compound  case  method  remark  result
V_O defect in amorphous In-Ga-Zn oxide, In/Ga/Zn = 1/1/2  averaged over samples, Fermi level at E$_C$, chemical potential from ½O$_2$  r²SCAN  a learned potential made the glass; not checked against measurements  E$_f$ + E$_m$ (lowest formation energy, long-range migration barrier), q = +2 3.44 eV
oxygen vacancy (V_O) in low-density amorphous InGaZnO$_4$ (ρ = 4.75 g/cm³)  simulation cell of 168 atoms, sample ID 4, Fermi level at the conduction band bottom, energies vs. ½O$_2$  HSE06 (relaxed in HSE06)  a learned potential made the glass; not checked against measurements; corrected for the glass's own relaxation  E$_f$ + E$_m$ (lowest formation energy, long-range migration barrier), q = +2 4.26 eV
interstitial hydrogen in amorphous indium gallium zinc oxide (In:Ga:Zn = 5:1:3)  simulation cell of 168 atoms, sample ID 2, Fermi level at the conduction band bottom, energies vs. ½H$_2$  DD-PBE0  a learned potential made the glass; the activation energy is too high, to judge by measurements  E$_f$ + E$_m$ (lowest formation energy, long-range migration barrier), q = +1 0.37 eV
interstitial hydrogen in amorphous indium gallium zinc oxide (In:Ga:Zn = 1:3:6)  simulation cell of 154 atoms, sample ID 5, Fermi level at the conduction band bottom, energies vs. ½H$_2$  DD-PBE0  a learned potential made the glass; the activation energy is too high, to judge by measurements; the highest saddle's energy is only estimated  E$_f$ + E$_m$ (lowest formation energy, long-range migration barrier), q = +1 0.89 eV
interstitial H in amorphous In-Ga-Zn oxide (In:Ga:Zn = 2:1:1)  171-atom sample no. 8, Fermi level at the conduction band minimum, against ½H2  HSE  a learned potential made the glass; the activation energy is too high, to judge by measurements  E$_f$ + E$_m$ (lowest formation energy, long-range migration barrier), q = +1 0.12 eV
V_O defect in amorphous In-Ga-Zn oxide, In/Ga/Zn = 1/4/1  simulation cell of 174 atoms, sample ID 6, Fermi level at the conduction band bottom, energies vs. ½O$_2$  r²SCAN  a learned potential made the glass; not checked against measurements  E$_f$ + E$_m$ (lowest formation energy, long-range migration barrier), q = +2 4.45 eV
an O vacancy in amorphous In-Ga oxide (In:Ga = 1:1)  180-atom sample no. 7, Fermi level at the conduction band minimum, against ½O2  HSE  a learned potential made the glass; not checked against measurements; corrected for the glass's own relaxation  E$_f$ + E$_m$ (lowest formation energy, long-range migration barrier), q = +2 3.31 eV
missing oxygen atom in amorphous In-Zn oxide with an In-to-Zn atomic ratio of 1:2  simulation cell of 156 atoms, sample ID 6, Fermi level at the conduction band bottom, energies vs. ½O$_2$  HSE06 (relaxed in HSE06)  a learned potential made the glass; not checked against measurements; the highest saddle's energy is only estimated  E$_f$ + E$_m$ (lowest formation energy, long-range migration barrier), q = +2 3.47 eV
interstitial hydrogen in amorphous indium gallium zinc oxide (In:Ga:Zn = 10:1:1)  simulation cell of 177 atoms, sample ID 2, Fermi level at the conduction band bottom, energies vs. ½H$_2$  DD-PBE0  a learned potential made the glass; the activation energy is too high, to judge by measurements  E$_f$ + E$_m$ (lowest formation energy, long-range migration barrier), q = +1 0.23 eV
interstitial hydrogen in amorphous indium gallium zinc oxide (In:Ga:Zn = 3:1:1)  simulation cell of 168 atoms, sample ID 6, Fermi level at the conduction band bottom, energies vs. ½H$_2$  HSE06 (relaxed in HSE06)  a learned potential made the glass; the activation energy is too high, to judge by measurements  E$_f$ + E$_m$ (lowest formation energy, long-range migration barrier), q = +1 0.22 eV
interstitial H in amorphous Ga-Zn oxide (Ga:Zn = 1:1)  162-atom sample no. 1, Fermi level at the conduction band minimum, against ½H2  HSE06 (relaxed in HSE06)  a learned potential made the glass; the activation energy is too high, to judge by measurements  E$_f$ + E$_m$ (lowest formation energy, long-range migration barrier), q = +1 0.91 eV
interstitial hydrogen in amorphous indium gallium zinc oxide (In:Ga:Zn = 2:1:3)  simulation cell of 162 atoms, sample ID 5, Fermi level at the conduction band bottom, energies vs. ½H$_2$  HSE  a learned potential made the glass; the activation energy is too high, to judge by measurements  E$_f$ + E$_m$ (lowest formation energy, long-range migration barrier), q = +1 0.14 eV
interstitial hydrogen in amorphous indium gallium zinc oxide (In:Ga:Zn = 1:2:1)  simulation cell of 171 atoms, sample ID 6, Fermi level at the conduction band bottom, energies vs. ½H$_2$  HISS  a learned potential made the glass; the activation energy is too high, to judge by measurements  E$_f$ + E$_m$ (lowest formation energy, long-range migration barrier), q = +1 0.91 eV
amorphous gallium zinc oxide (Ga:Zn = 2:1 in atomic ratio) with interstitial hydrogen  simulation cell of 168 atoms, sample ID 1, Fermi level at the conduction band bottom, energies vs. ½H$_2$  r²SCAN  a learned potential made the glass; the activation energy is too high, to judge by measurements  E$_f$ + E$_m$ (lowest formation energy, long-range migration barrier), q = +1 0.86 eV
amorphous indium zinc oxide (In:Zn = 2:1 in atomic ratio) with interstitial hydrogen  simulation cell of 168 atoms, sample ID 3, Fermi level at the conduction band bottom, energies vs. ½H$_2$  HISS  a learned potential made the glass; the activation energy is too high, to judge by measurements  E$_f$ + E$_m$ (lowest formation energy, long-range migration barrier), q = +1 0.20 eV
V_O defect in amorphous In-Ga-Zn oxide, In/Ga/Zn = 2/1/2  simulation cell of 161 atoms, sample ID 3, Fermi level at the conduction band bottom, energies vs. ½O$_2$  HISS  a learned potential made the glass; not checked against measurements  E$_f$ + E$_m$ (lowest formation energy, long-range migration barrier), q = +2 4.28 eV
V_O defect in amorphous In-Ga-Zn oxide, In/Ga/Zn = 1/1/4  simulation cell of 156 atoms, sample ID 2, Fermi level at the conduction band bottom, energies vs. ½O$_2$  r²SCAN  a learned potential made the glass; not checked against measurements; corrected for the glass's own relaxation  E$_f$ + E$_m$ (lowest formation energy, long-range migration barrier), q = +2 3.20 eV
interstitial H in amorphous Ga-Zn oxide (Ga:Zn = 1:2)  156-atom sample no. 2, Fermi level at the conduction band minimum, against ½H2  r²SCAN  a learned potential made the glass; the activation energy is too high, to judge by measurements  E$_f$ + E$_m$ (lowest formation energy, long-range migration barrier), q = +1 0.29 eV
interstitial H in amorphous In-Zn oxide (In:Zn = 5:1)  174-atom sample no. 7, Fermi level at the conduction band minimum, against ½H2  HSE  a learned potential made the glass; the activation energy is too high, to judge by measurements  E$_f$ + E$_m$ (lowest formation energy, long-range migration barrier), q = +1 -0.26 eV
H interstitial in amorphous In$_2$O$_3$  simulation cell of 180 atoms, sample ID 1, Fermi level at the conduction band bottom, energies vs. ½H$_2$  HSE  a learned potential made the glass; the activation energy is too high, to judge by measurements  E$_f$ + E$_m$ (lowest formation energy, long-range migration barrier), q = +1 -0.41 eV
amorphous indium gallium oxide (In:Ga = 1:2 in atomic ratio) with interstitial hydrogen  simulation cell of 180 atoms, sample ID 1, Fermi level at the conduction band bottom, energies vs. ½H$_2$  HSE  a learned potential made the glass; the activation energy is too high, to judge by measurements  E$_f$ + E$_m$ (lowest formation energy, long-range migration barrier), q = +1 0.65 eV
amorphous indium zinc oxide (In:Zn = 1:1 in atomic ratio) with interstitial hydrogen  simulation cell of 162 atoms, sample ID 4, Fermi level at the conduction band bottom, energies vs. ½H$_2$  HISS  a learned potential made the glass; the activation energy is too high, to judge by measurements; the highest saddle's energy is only estimated; corrected for the glass's own relaxation  E$_f$ + E$_m$ (lowest formation energy, long-range migration barrier), q = +1 0.34 eV
amorphous indium gallium oxide (In:Ga = 1:5 in atomic ratio) with interstitial hydrogen  simulation cell of 180 atoms, sample ID 3, Fermi level at the conduction band bottom, energies vs. ½H$_2$  DD-PBE0  a learned potential made the glass; the activation energy is too high, to judge by measurements; the highest saddle's energy is only estimated  E$_f$ + E$_m$ (lowest formation energy, long-range migration barrier), q = +1 1.22 eV
an O vacancy in amorphous In-Ga-Zn oxide (In:Ga:Zn = 1:3:2)  168-atom sample no. 5, Fermi level at the conduction band minimum, against ½O2  DD-PBE0  a learned potential made the glass; not checked against measurements  E$_f$ + E$_m$ (lowest formation energy, long-range migration barrier), q = +2 5.51 eV